Simulation summary

Q: What does PBEsol ΔSCF on r²SCAN+rVV10 geometries give for an F atom (bonded to Mo, and to Hf of the surface; one of 2 alike) of intact adsorbed MoF6 on aminated monoclinic HfO2(001), with 3.8 bridging NH2 and 3.8 bridging OH per nm² (coverage 0.95 per nm²) (remark: its lab check passed, but had no case like this; the surface is metastable, as it has a lower form; at best metastable, as a reacted form is lower)?
A: The core-level F 1s binding energy (from the vacuum level of the adsorbate-free surface, calibrated to one measured line) is 689.26 eV.

Task: estimate the rev-vdW-DF2 result for the band of the umbrella of CH3 bonded to O (3 modes per cell) at the reacting site after the step Hf-O-H* + Ti(OMe)4 → Hf-O-Ti(OMe)3* + MeOH (earlier: HfCl4 binds at O-H and loses Cl as HCl, then H2O replaces the grafted group's Cl with OH, releasing HCl (three times)) on α-cristobalite SiO2(101) with 4.9 single silanols per nm² (1.6 nm² cell) (remark: such values missed their lab check in r2SCAN+rVV10; the product may have lower forms).
Answer: harmonic wavenumber (intensity-weighted mean) 1422 cm-1

Task: estimate the PBEsol ΔSCF on r²SCAN+rVV10 geometries result for a C atom (bonded to 3 H and Pt; one of 3 alike) of intact adsorbed Pt(MeCp)Me3 on amorphous Al2O3 with 7.2 F per nm² (coverage 0.90 per nm²) (remark: not checked against measurements; one small patch, and a learned potential made the glass; the surface is metastable, as it has a lower form).
Answer: core-level C 1s binding-energy shift (relative to C bonded to 3 H and Pt in gaseous Pt(MeCp)Me3) 0.69 eV

Q: What does harmonic transition-state theory on RPBE//rev-vdW-DF2 give for the reaction Al(CH3CH(CH2)CH3)(Me-amd)* → Al(CH3CH(CH2)CH3)* + Me-amd* on Al/Cu-terminated θ-CuAl2(101) (Me-amd: N,N'-dimethylacetamidinate) (remark: DFT didn't follow the whole path)?
A: The log10 of the forward rate constant in s⁻¹ (200 °C) is 3.7, the log10 of the forward rate constant in s⁻¹ (300 °C) is 5.1, the log10 of the forward rate constant in s⁻¹ (400 °C) is 6.1 and the log10 of the backward rate constant in s⁻¹ (300 °C, per site at unit coverages) is 6.2.

Task: estimate the ωB97M-V/SMD//B3LYP-D4 with no outer waters result for the aqueous conversion of [Sn(C2O4)2(H2O)2] (octahedral, singlet, ligand bound by 4 carboxyl O) to [Sn(C2O4)2(H2O)3] (pentagonal bipyramidal, singlet, ligand bound by 4 carboxyl O) (balanced by liquid water; ligand, in any protonation state: oxalate) (remark: not checked against measurements).
Answer: standard Gibbs energy change at 25 °C 10.9 kJ/mol

Task: estimate the RPBE//rev-vdW-DF2 result for the reaction Si2Cl6* → 2 SiCl3* on Si-terminated tetragonal MoSi2(112) precovered with 3.2 N(CH3)2 per nm² (1.24 nm² cell) (remark: DFT didn't follow the whole path; further bonds break past the saddle).
Answer: energy of the transition state relative to the gas-phase reactant 4.19 eV

Task: estimate the LAK on r²SCAN geometries result for an O atom (bonded to 4 In at 2.08 to 2.43 Å) in non-crystalline In2O3 (defect-free, quenched sample 6) (remark: such values missed their lab check; a learned potential made the glass).
Answer: quadrupole coupling C_Q of ¹⁷O 3.23 MHz

Q: What does r²SCAN with half a core hole give for an O atom (neighbours Ga at 1.84 Å (which has 4 O), Ga at 1.96 Å (5 O), Zn at 2.02 Å (4 O); 1.92 Å from the defect) at an O vacancy (charge +2; the missing O was bonded to 2 Ga and 1 Zn; nearest metals Ga at 1.9 Å, Ga at 2.0 Å, Zn at 2.2 Å, Zn at 3.1 Å and Ga at 3.2 Å) in a-Ga-Zn-O (cation ratio Ga:Zn = 1:1) (remark: such values missed their lab check; a learned potential made the glass)?
A: The shift of the onset of the O K-edge absorption (relative to the same atom without the defect) is 0.31 eV and the shift of the centroid of the O K-edge absorption (relative to the same atom without the defect) is -0.24 eV.